compound & case & method & remark & initial-state ΔE$_B$(O 1s), defective minus perfect crystal, for a single atom 3.0 Å from the defect centre (lower signed value of 2 site types there) [eV] & initial-state O 1s core-level binding energy shift relative to the pristine crystal for an atom 3.0 Å from the defect center (higher value of 2 inequivalent site types at that distance) [eV] & initial-state O 1s core-level shift ΔE$_B$ with respect to the perfect crystal for the atom at 3.3 Å from the defect centre [eV] & initial-state O 1s core-level shift ΔE$_B$ with respect to the perfect crystal for the atom at 3.7 Å from the defect centre [eV] & initial-state O 1s core-level shift ΔE$_B$ with respect to the perfect crystal for the atom at 3.8 Å from the defect centre [eV] & initial-state O 1s core-level shift ΔE$_B$ with respect to the perfect crystal for the atom at 3.9 Å from the defect centre [eV] \\
\hline
monoclinic zirconia & defect pair of Ge substituting for Zr and Sc substituting for Zr (GeZr–ScZr), charge state -1 & r2SCAN & such values missed their lab check & -0.35 & 0.09 & -0.81 & 0.00 & 0.08 & -0.37 \\